First-principles data

formula	space group	functional	net magnetization [μB/atom]
MoCrAt6	R3	r²SCAN+rVV10	0.8
Li$_{3}$Lu$_{5}$O$_{9}$	Pc, monoclinic	HSE06	0.0
Ru$_{2}$CuAu	Pmm2, orthorhombic	r²SCAN	0.0
Mo$_{2}$Al$_{3}$Si	C2, monoclinic	PBE	0.0
BaNi$_{2}$Ge$_{2}$	I4/mmm, tetragonal	r²SCAN+rVV10	0.0
Gd$_{2}$Cr$_{3}$Pt$_{15}$	R$\bar{3}$m, rhombohedral	r²SCAN	0.0
TiNb$_{6}$C	I4/mmm, tetragonal	r²SCAN+rVV10	0.0
NaHP2O6	C2	r²SCAN	0.0
HfH2(BH4)	Pban	r²SCAN+D4	0.0
PbAs$_{2}$O$_{6}$	P$\bar{3}$1m, trigonal	r²SCAN	0.0
TiMnGe	P$\bar{6}$2m, hexagonal	r²SCAN	0.9
HfGa$_{4}$	I4/mmm, tetragonal	PBE	0.0
NaPt$_{3}$O$_{4}$	Pm$\bar{3}$n, cubic	r²SCAN	0.0
Hf$_{4}$SiAsTe$_{3}$	R3m, rhombohedral	r²SCAN+rVV10	0.0
RbV$_{2}$S$_{2}$F	P4/mmm, tetragonal	r²SCAN+rVV10	0.0
VCrH$_{3}$	Cm, monoclinic	r²SCAN	0.0